Simulation summary

Q: What does r2SCAN give for MgYCuGa in F-43m, cubic (remark: without LO-TO splitting)?
A: The highest optical phonon frequency at Γ is 230 cm⁻¹.

Q: What does PBEsol give for In5AlP4Sb2 in P3m1 (+1.5% uniaxial strain along [1-100]) (remark: without LO-TO splitting)?
A: The highest optical phonon frequency at Γ is 406 cm⁻¹.

Task: estimate the r2SCAN result for NbCu2 in Immm (remark: without LO-TO splitting).
Answer: highest optical phonon frequency at Γ 230 cm⁻¹

Q: What does CAM-B3LYP give for KNa2TlBrCl3 in Pm, monoclinic (-1.5% (001) biaxial strain) (remark: without LO-TO splitting)?
A: The highest optical phonon frequency at Γ is 173 cm⁻¹.